Computed values

Formula & Space group & Functional & Result \\
\hline
monoclinic AlPd$_{2}$Mg$_{2}$ & C2/c & r2SCAN meta-GGA & unscreened plasma energy of free electrons 4.66 eV; least unscreened plasma energy over polarisations 3.61 eV; lowest plasmon 9.66 eV; plasmonic quality −ε1/ε2 at 633 nm 0.71; sunlight absorbed by an opaque piece 30 %; daylight through a 10 nm film 30 % \\
tetragonal Mn$_{2}$ZrGe$_{2}$ & I4/mmm & r2SCAN meta-GGA & unscreened plasma energy of free electrons 4.02 eV; least unscreened plasma energy over polarisations 3.73 eV; lowest plasmon 17.68 eV; sunlight absorbed by an opaque piece 46 %; daylight through a 10 nm film 26 %; width of hyperbolic range 0.00 eV \\
tetragonal InCuHf$_{2}$ & P4/mmm & r2SCAN meta-GGA & unscreened plasma energy of free electrons 3.68 eV; least unscreened plasma energy over polarisations 3.28 eV; lowest plasmon 14.36 eV; plasmonic quality −ε1/ε2 at 633 nm 0.24; sunlight absorbed by an opaque piece 42 %; daylight through a 10 nm film 31 % \\
orthorhombic Zn$_{8}$Au$_{2}$Hf & Immm & r2SCAN meta-GGA & unscreened plasma energy of free electrons 4.26 eV; least unscreened plasma energy over polarisations 3.28 eV; lowest plasmon 12.44 eV; plasmonic quality −ε1/ε2 at 633 nm 0.16; sunlight absorbed by an opaque piece 34 %; daylight through a 10 nm film 15 % \\